Within r²SCAN, L12 FeNi3 (space group Pm-3m) is found to have an energy of the cheapest swap of two unlike atoms of 0.74 eV.